Formula	System	Theory	Remark	Quadrupole coupling C_Q of ¹¹⁵In [MHz]
a-InGaZnO4 cooled at a rate of 3 × 10¹² K/s	In atom (bonded to 5 O at 2.06 to 2.34 Å), defect-free quenched configuration #5	LAK on r2SCAN geometries	such values missed their lab check, which had only other elements; a learned potential made the glass	383